Calculated properties

When the gas-phase dissociative ionization e⁻ + ZnCl(hfac) → Zn(hfac) + Cl⁺ + 2 e⁻ (hfac: hexafluoroacetylacetonato) is calculated with PBE0-D3(BJ)//ωB97X-D3(BJ) (remark: not checked against measurements), the 0 K thermochemical limit for the reaction is 17.36 eV.
We ran optB88-vdW//rev-vdW-DF2 on an adlayer of CH3O on Si-terminated TaSi2(10-12) (1.53 nm² cell) (remark: not checked against measurements; the surface itself rearranges) and found that its average formation energy ΔE_form per adsorbed species at 9.2 adsorbates/nm², with gaseous CH₄, H₂O and H₂ as references is 0.08 eV.
When C occupying an interstitial site at an asymmetric Σ = 75 grain boundary (52.2°, boundary planes (3 4̄ 0) and (2 1̄1 10)) in CsCl-type RuAl (MLFF-screened site, rank 1 out of 125 counting from the most stable, areal solute concentration 0.75 atoms/nm²) is calculated with DFT-PBEsol (remark: not checked against measurements), the ΔE_seg relative to the lowest-energy bulk site in RuAl (negative values favor segregation) is -1.50 eV.
We ran r2SCAN+rVV10 on HNMe2 adsorbed on amorphous SiO2 with 4.1 OH per nm² (molecular adsorbate, areal density 0.69 nm⁻²) (remark: this method missed its lab check; one small patch, and a learned potential made the glass; the surface is metastable, as it has a lower form; at best metastable, as a reacted form is lower in r2SCAN+rVV10) and found that its E_ads (negative for stable adsorption) is -0.96 eV.
When an antiparallel bilayer of HfSe2 midway between AbC AcB and AbC BaC stacking (sites lettered from the bottom, anions in capitals, doped by two symmetric gates, carriers at 300 K, atoms held fixed) is calculated with rev-vdW-DF2 with spin-orbit coupling (remark: not checked against measurements), the electronic free energy relative to AbC AcB stacking with 3×10¹³ holes per cm² is 12.89 meV per unit cell, the electronic free energy relative to AbC AcB stacking with 1×10¹³ holes per cm² is 13.14 meV per unit cell, the electronic free energy relative to AbC AcB stacking with 0.3×10¹³ holes per cm² is 13.15 meV per unit cell, the electronic free energy relative to AbC AcB stacking with no carriers is 13.12 meV per unit cell, the electronic free energy relative to AbC AcB stacking with 0.3×10¹³ electrons per cm² is 13.15 meV per unit cell and the electronic free energy relative to AbC AcB stacking with 1×10¹³ electrons per cm² is 13.14 meV per unit cell.
When an F atom (bonded to 3 Mo of the surface) of adsorbed atomic F on clean Mo(110) surface (at a coverage of 0.89/nm²) is calculated with PBEsol ΔSCF on r2SCAN+rVV10 geometries (remark: not checked against measurements), the BE(F 1s) + Φ(adsorbate-free surface) − BE(F 1s, F bonded to H in HF gas) is -4.85 eV.
When a slab model of the monoclinic ZrO₂ (111) surface (P21/c, free-standing, 5 cation layers) (1 O removed per 49 Å² of each surface, with 2 F added in place of each) is calculated with r2SCAN+rVV10 (remark: not checked against measurements), the surface energy (mean of both faces, relative to the crystal and free HF and H2O at 0 K) is 0.78 J m⁻², the relative energy ΔE with the bulk m-phase (P21/c) and isolated HF and H₂O at 0 K as reference states is 239.5 meV per cation, the ΔE_rxn per O exchanged for 2 F (clean-slab reference, HF consumed, H₂O formed, negative if favored) is -2.429 eV, the absolute electrostatic potential energy difference between the vacuum regions on either side of the slab is 0.00 eV and the change in ionization potential relative to the bare film (from the bulk VBM, averaged over both surfaces) is 0.72 eV.
We ran DFT-r2SCAN on argon in an interstitial position (Arᵢ) in ferroelectric orthorhombic HfO₂ (remark: the guest may have taken a host atom's site) and found that its closest argon–hafnium distance, charge state +3 is 2.45 Å and its closest argon–hafnium distance, charge state +2 is 2.44 Å.
We ran r2SCAN + T-matrix and Boltzmann transport on carbon at the phosphorus position (C_P) in InP (1×10²⁰ cm⁻³ of defects in the -1 charge state, neglecting phonon-carrier scattering) (remark: this method missed its lab check on dopants that give free carriers; the defect's scattering is probably a little low) and found that its LTC at room temperature with a 20 nm boundary MFP is 4.09 W/m-K, its LTC at room temperature with a 100 nm boundary MFP is 10.0 W/m-K and its LTC at room temperature with a 1000 nm boundary MFP is 23.5 W/m-K.
When an O atom (bonded to 1 Ga and 3 Zn; 2.84 Å from the defect) at an O vacancy (charge +2; the missing O was bonded to 1 In, 1 Ga and 2 Zn; nearest metals Ga at 2.0 Å, Zn at 2.1 Å, Zn at 2.6 Å, In at 2.7 Å and Zn at 3.2 Å) in amorphous 1:1:4 indium-gallium-zinc oxide is calculated with HSE06 on r2SCAN geometries (remark: such values missed their lab check; a learned potential made the glass; includes a lasting rearrangement of the glass), the ¹⁷O C_Q is 3.65 MHz.
When Sr₃Hg₂ (P4/mbm) (at the r2SCAN equilibrium geometry) is calculated with r2SCAN + spin-orbit coupling (remark: a lower, magnetic state may exist), the average Fermi velocity is 3.46 ×10⁵ m/s.
When the reaction BCl3(g) → BCl2* + Cl* (dissociative adsorption) at two top atoms that surface each other across a trough (bare Si and bare Si) on otherwise H-terminated Si(110) (1.25 nm² slab cell) is calculated with r2SCAN+rVV10 (remark: not checked against measurements), the ΔE_rxn from the separated reactants to the product is -2.32 eV.